Calculated properties

KTiSn₂O₆ in Amm2, #38
functional: DFT (r2SCAN)
N(E) within ~0.4 eV of E_F: 0.174 states/eV per atom